Simulation summary

tetragonal GdNi2P2 (space group I4/mmm); DFT (r2SCAN); net spin moment 0.0 Bohr magnetons per atom